Calculations on triclinic Ti2ZnMgO6 in P-1 with r2SCAN yield a first-step mass gain due to Si uptake of 5.0 %.